DFT results

[r²SCAN with HSE06 band edges] ordered Ga0.25Al0.75P (P-43m), substitutional Ru on the Ga site, atomically ordered alloy (remark: a charge may not be stable): q_min (lowest stable charge state) = -2 e